crystal & system & functional & remark & result \\
\hline
reaction OH* → H* + O* on Si-terminated tetragonal MoSi2(112) precovered with 14.5 O per nm² & 1.24 nm² cell & optB88-vdW//rev-vdW-DF2 & not checked against measurements; the surface itself rearranges; the layer rearranges into a lower form than its reference; the layer has a lower arrangement that the search missed; may include a further rebuilding of the surface & reaction energy relative to isolated adsorbed species, without coadsorbate interactions -0.48 eV \\
removal of one neutral bromine atom from CH2Br⁺ in vacuum to leave CH2⁺ & - & ωB97M-V//ωB97X-D3(BJ) & not checked against measurements & 0 K dissociation energy 5.07 eV \\
an isolated pair of neutral Ti and In atoms & lowest electronic state found & scalar-relativistic r2SCAN & - & highest occupied one-electron energy level at an internuclear separation of 2 Å -3.83 eV; highest occupied one-electron energy level at an internuclear separation of 2.2 Å -3.83 eV; highest occupied one-electron energy level at an internuclear separation of 2.4 Å -3.76 eV \\
Si–N bond cleavage by H3PO4 together with H3O⁺ in the silicon nitride cluster model SiF3-N(SiH3)2 in aqueous solution & 3 further explicit waters, etchant at 1 mol/L, its parts already together, associative path & ωB97M-V/C-PCM//B3LYP-D4 & this method missed its lab check & free energy of the pre-reaction complex with respect to the isolated reactants at 25 °C 32.7 kJ mol⁻¹; G_rel of the 1st TS (forming Si–O bond, 25 °C, zero at separated reactants) 41.7 kJ mol⁻¹; G(first intermediate, adduct) − G(separated reactants) at 25 °C 39.6 kJ mol⁻¹; TS2 free energy referenced to the free reactants (H-transfer step, T = 25 °C) 40.9 kJ mol⁻¹; G_rel of intermediate 2 (adduct, 25 °C, reference: reactants at infinite separation) 24.3 kJ mol⁻¹; Gibbs free energy of TS3 (Si-N bond cleavage) relative to the separated reactants at 25 °C 38.5 kJ mol⁻¹ \\
gas-phase reaction [Mo(OEt)5]2 → 2 Mo(OEt)5 & - & a collision-limit estimate on r2SCAN-D4//PBE0-D3(BJ) & not checked against measurements; a ground state's spin is unsure & log10 of the upper-bound first-order rate constant (s⁻¹) in the high-pressure limit at 200 °C 7.8; log10 of the upper-bound first-order rate constant (s⁻¹) in the high-pressure limit at 300 °C 10.2; log10 of the upper-bound first-order rate constant (s⁻¹) in the high-pressure limit at 400 °C 11.8 \\
adlayer of Cp on Mo/N-terminated β-Mo2N(001) & 1.08 nm² cell & rev-vdW-DF2 & not checked against measurements & mean formation energy per adsorbate at 0.9 per nm², against CH4(g) and H2(g) 3.85 eV; mean formation energy per adsorbate at 1.9 per nm², against CH4(g) and H2(g) 3.85 eV; mean formation energy per adsorbate at 2.8 per nm², against CH4(g) and H2(g) 4.09 eV; mean formation energy per adsorbate at 3.7 per nm², against CH4(g) and H2(g) 4.30 eV; mean formation energy per adsorbate at 4.6 per nm², against CH4(g) and H2(g) 4.86 eV \\
Ge(100)-(2×1):H with one H per dimer atom & reaction Ge-H* + SiH2Cl2 → Ge-Cl* + SiH3Cl, 1.28 nm² cell & ωB97M-V//r2SCAN+rVV10 & r2SCAN+rVV10 missed its lab check on barriers & reaction barrier from the adsorbed state 1.56 eV; ΔETS (vs. separated reactants) 1.15 eV \\
a-SiO2 (4.1 OH/nm²) & reaction O-H* + Zr(NMe2)4 → O-Zr(NMe2)3* + HNMe2 (Zr(NMe2)4 = tetrakis(dimethylamido)zirconium) at a full inhibitor layer of (dimethylamino)trimethylsilane (bound by SiMe3(NMe2) + H* → SiC3H9* + C2H7N; 2.8 per nm²), less one molecule per cell,, 1.45 nm² cell & rev-vdW-DF2//r2SCAN+rVV10 & not checked against measurements; from a constrained structure, not a true saddle; one patch of a glass that a learned potential made; the slab has a lower form & ΔETS (vs. separated reactants) -0.36 eV; reaction barrier from the adsorbed state 0.33 eV \\